DFT results

[VASP (PBEsol with hybrid band edges)] GaSb doped to 10^17.4 cm⁻³ with cadmium and grown at 600 °C with the anion chemical potential a fraction 0.5 of the way from the anion-poor to the anion-rich limit: log10 of the free hole concentration p in cm⁻³ = 18.22, log10 of the compensating charge density in cm⁻³ = 14.55, dopant supersaturation = -0.629 eV
[VASP (PBEsol with hybrid band edges)] 4H-SiC with aluminum and nitrogen doping concentrations of 10^20 and 10^19.7 cm^-3, respectively, grown at 1700 °C and anion share 1: log10 of the free hole concentration p in cm⁻³ = 15.60, thermal ionisation energy of the acceptor = 0.354 eV, dopant supersaturation = 0.0835 eV
[our DFT code (r2SCAN)] GaP with 30% GaAs, doped with 10^16.6 cm⁻³ Be, grown at 750 °C with anion share 0.4: log10 of the free hole concentration p in cm⁻³ = 16.59, thermal ionisation energy of the acceptor = 0.0335 eV, dopant supersaturation = -1.24 eV
[VASP (PBEsol)] CuInSe2 with Cd impurities at 10^18.5 cm⁻³, obtained under growth conditions of T = 500 °C, anion share 1 and Cu share 1: log10 of the free hole concentration p in cm⁻³ = 20.80, log10 of the compensating charge density in cm⁻³ = 19.13, dopant supersaturation = -0.464 eV
[VASP (PBEsol)] (Ge, Te) co-doped GaAs–15% GaP (10^18.85 cm⁻³ Ge, 10^18.8 cm⁻³ Te) annealed at 475 °C after growth at 1000 °C in 10^−1 bar of hydrogen at anion share 0.5: log10 of the free hole concentration p in cm⁻³ = 12.20, log10 of the solubility limit in cm⁻³ = 20.36, dopant supersaturation = -0.407 eV
[our DFT code (r2SCAN)] CuAlO2 with Mg impurities at 10^19.85 cm⁻³, obtained under growth conditions of T = 1080 °C, anion share 0.85 and Cu share 0: log10 of the free hole concentration p in cm⁻³ = 19.12, thermal ionisation energy of the acceptor = 0.541 eV, log10 of the compensating charge density in cm⁻³ = 14.11, dopant supersaturation = -0.666 eV
[our DFT code (r2SCAN)] GaAs doped to 10^17.5 cm⁻³ with cadmium and grown at 475 °C with the anion chemical potential a fraction 0.7 of the way from the anion-poor to the anion-rich limit: log10 of the free hole concentration p in cm⁻³ = 17.44, thermal ionisation energy of the acceptor = 0.0278 eV, dopant supersaturation = -0.445 eV
[our DFT code (r2SCAN)] GaSe doped to 10^18 cm⁻³ with beryllium and grown at 850 °C with the anion chemical potential a fraction 0.8 of the way from the anion-poor to the anion-rich limit: log10 of the free hole concentration p in cm⁻³ = 17.07, log10 of the compensating charge density in cm⁻³ = 14.57, dopant supersaturation = -0.0578 eV